First-principles data

transition-state theory on optB88-vdW//r2SCAN+rVV10 predicts that the reaction O-H* + MoO2Cl2 → O-MoO2Cl* + HCl at a full inhibitor layer of 2,2,6,6-tetramethyl-3,5-heptanedione (enol) (bound by Hthd + OH* → C11H19O2* + H2O; 1.4 per nm²), less one molecule per cell, on amorphous SiO2 with 4.1 OH per nm² (1.45 nm² cell, gas at 10 Pa) (remark: not checked against measurements; one patch of a glass that a learned potential made; the slab has a lower form; with estimated vibrations) has an E_a(from adsorbed state, 400 °C) in the Arrhenius rate law of 0.57 eV, a log k (base 10, k in s⁻¹) for the surface reaction from the adsorbed state at 400 °C of 8.9, a log10 of the rate constant of the reverse reaction in s⁻¹ at 400 °C of 9.5, an E_a,des of the gaseous product at 400 °C (Arrhenius) of 0.48 eV, a log10[k_des(product) (s⁻¹)] at 400 °C of 12.0 and a log10 of the reactive sticking probability at 400 °C of -1.7.